[PBEsol] Hg1 Se1 Te1 Zn1 (P3m1): lowest zone-centre optic mode frequency (negative when imaginary) = 31.01 cm^-1
[rev-vdW-DF2] Mg1 O2 Pb1 (P4mm): lowest zone-centre optic mode frequency (negative when imaginary) = 179.8 cm^-1
[MACE-MPA-0 (machine-learned potential)] B1 In1 O3 (Pmmn): lowest zone-centre optic mode frequency (negative when imaginary) = 56.53 cm^-1
[LDA] ordered Mo0.5W0.5Te2, isolated sheet, -0.75% in-plane biaxial strain: lowest zone-centre optic mode frequency (negative when imaginary) = 76.42 cm^-1
[PBEsol] In1 N3 Sc2 (Immm): lowest zone-centre optic mode frequency (negative when imaginary) = 135.2 cm^-1
[PET-OMat-S (machine-learned potential)] Sc2NiFeO6 (R3): lowest zone-centre optic mode frequency (negative when imaginary) = 187.7 cm^-1
[PET-OMat-S+D3(BJ) (machine-learned potential)] As1 Cl4 Cu1 (C2/m): lowest zone-centre optic mode frequency (negative when imaginary) = -107.8 cm^-1
[PET-OMAD-S (machine-learned potential)] As1 B1 Ga1 Sb1 (R3m): lowest zone-centre optic mode frequency (negative when imaginary) = 67.92 cm^-1
[LDA] Hf1 S2, isolated sheet: lowest zone-centre optic mode frequency (negative when imaginary) = 155.0 cm^-1
[PET-MAD-S 1.6 (machine-learned potential)] As1 Ge1 La1 Pt2 (Pmm2): lowest zone-centre optic mode frequency (negative when imaginary) = -53.53 cm^-1
[PBE] O4 Sn1 Ti1 (Pnc2), under uniaxial strain of -2.4% in the [010] direction, other dimensions fixed: lowest zone-centre optic mode frequency (negative when imaginary) = 147.7 cm^-1, average high-frequency dielectric constant = 5.536, directionally averaged long-wavelength refractive index = 2.353
[PET-OMAD-S (machine-learned potential)] Ga1 N3 Y2 (P3m1): lowest zone-centre optic mode frequency (negative when imaginary) = 54.87 cm^-1
[GFN1-xTB (tight binding)] Ga7 P8 Y1 (P3m1): lowest zone-centre optic mode frequency (negative when imaginary) = -43.23 cm^-1
[CHGNet 0.3.0 (machine-learned potential)] Be1 Si1 Zr1 (P6_3/mmc), -0.75% biaxial strain parallel to (10-10): lowest zone-centre optic mode frequency (negative when imaginary) = 86.17 cm^-1
[MACE-MPA-0 (machine-learned potential)] Fe2SnSi (P-6m2): lowest zone-centre optic mode frequency (negative when imaginary) = 69.20 cm^-1
[PBE] ordered Ge0.25Si0.75 (P-4m2), +2% biaxial strain parallel to (100): lowest zone-centre optic mode frequency (negative when imaginary) = 128.0 cm^-1
[PET-OMat-S (machine-learned potential)] WNi2Cu (Fm-3m): lowest zone-centre optic mode frequency (negative when imaginary) = 166.1 cm^-1
[r2SCAN] ordered InSe0.75S0.25 (Pm-3m), under uniaxial strain of +3% in the [111] direction, other dimensions fixed: lowest zone-centre optic mode frequency (negative when imaginary) = -37.33 cm^-1
[PBE+D3(BJ)] In2Te3, sheet: lowest zone-centre optic mode frequency (negative when imaginary) = -47.67 cm^-1
[rev-vdW-DF2] Cd1 Cl2 (R-3m), -0.75% biaxial strain parallel to (0001): lowest zone-centre optic mode frequency (negative when imaginary) = 127.9 cm^-1
[PBE] Al1 In1 O3 (R-3c), in the YAlO3 lattice: lowest zone-centre optic mode frequency (negative when imaginary) = -126.8 cm^-1
[PBEsol] B20 CoSi, +0.8% biaxial strain parallel to (111): lowest zone-centre optic mode frequency (negative when imaginary) = 196.4 cm^-1
[PBE] α-GaN, +2.4% biaxial strain parallel to (11-20): lowest zone-centre optic mode frequency (negative when imaginary) = 136.2 cm^-1
[PBEsol] Sr2PbZrO6 (Fm-3m), at 7.5 GPa: lowest zone-centre optic mode frequency (negative when imaginary) = -207.2 cm^-1